DFT results

When a substitutional carbon impurity at the oxygen site adjacent to a substitutional tin impurity at the hafnium site in m-HfO2 (O site surrounded by 3 Hf atoms averaging 2.08 Å away, m_tot(q = +2) = 0 μB, m_tot(q = +1) = 1 μB, q = +2 not in its ground-state configuration) is calculated with HISS (remark: a lower electronic state was found; one charge is never the lowest (negative U); such values missed their lab check), the Eem^vert (e⁻ capture, initial q = +2) is 2.36 eV and the vertical absorption energy for exciting an electron from the defect at charge +1 to the conduction band is 5.17 eV.
When a substitutional nickel impurity at the zinc site in zincblende ZnS [F-43m, cubic] (spin magnetic moments of 2 and 1 μB in charge states 0 and -1, respectively) is calculated with r²SCAN (remark: such energies were too low in their lab check), the Eem^vert (e⁻ capture, initial q = 0) is 0.61 eV, the vertical absorption energy for exciting an electron from the defect at charge -1 to the conduction band is 1.10 eV, the vertical transition energy for radiative hole capture, initial charge state -1 is 1.61 eV and the vertical optical transition energy for hole ionization at q = 0 is 2.10 eV.
We ran HSE06 on N on O's site in monoclinic ZrO2 [P21/c] (on the O site with 3 Zr neighbours at a mean 2.09 Å, net spin 1 μB at charge +4 and 0 μB at charge +3, in a metastable form at charge +3) (remark: it has rearranged away from the named sites; one charge is never the lowest (negative U); such energies were too low in their lab check) and found that its Eem^vert (e⁻ capture, initial q = +4) is 1.67 eV and its vertical absorption energy for exciting an electron from the defect at charge +3 to the conduction band is 5.19 eV.
We ran r²SCAN on a substitutional gallium impurity at the silicon site adjacent to a silicon vacancy defect in 4H-SiC (at two h-type Si lattice sites, spin moment 2 μB in the -1 charge state and 3 μB in the -2 charge state) (remark: the same atoms are lower as another defect; the spin is unsure; may be a broken-symmetry spin state; the pair isn't bound at some charges; such energies were too low in their lab check) and found that its Eem^vert (e⁻ capture, initial q = -1) is 1.04 eV, its vertical absorption energy for exciting an electron from the defect at charge -2 to the conduction band is 1.46 eV, its vertical transition energy for radiative hole capture, initial charge state -2 is 1.15 eV and its vertical optical transition energy for hole ionization at q = -1 is 1.57 eV.